DFT results

LAK ΔSCF on r2SCAN geometries gives an O atom (neighbours Zn at 1.91 Å (which has 4 O), In at 2.05 Å (5 O), In at 2.07 Å (6 O), Zn at 2.44 Å (4 O); 2.58 Å from the defect) at an O vacancy holding two H (charge 0; as two H on metals; the missing O was bonded to 2 In, 1 Ga and 1 Zn; nearest metals Ga at 2.1 Å, In at 2.2 Å, Zn at 2.3 Å, In at 2.5 Å and Zn at 3.2 Å) in glassy InGaZnO4 (remark: not checked against measurements; a learned potential made the glass) an O 1s core-level shift (CLS) from the mean O binding energy in the pristine film of -0.81 eV.

transition-state theory on HSE06-D3(BJ)//r2SCAN+rVV10 predicts that the reaction O-H* + HfCl4 → O-HfCl3* + HCl at a full inhibitor layer of butyl(dimethylamino)dimethylsilane (bound by SiMe2(nBu)(NMe2) + H* → SiC6H15* + C2H7N; 2.1 per nm²) on OH-terminated amorphous SiO2 (4.1 OH nm⁻²) (1.45 nm² cell, gas at 10 Pa) (remark: not checked against measurements; an unconfirmed saddle; one patch of a glass that a learned potential made; the slab has a lower form; with estimated vibrations) has an Arrhenius activation energy of the surface reaction starting from the adsorbed state at 250 °C of 0.92 eV, a log10 of the rate constant from the adsorbed state in s⁻¹ at 250 °C of 4.2, a common logarithm of the rate coefficient for the reverse process (per second) at 250 °C of 11.9 and a log10 of the reaction probability at 250 °C of -4.1.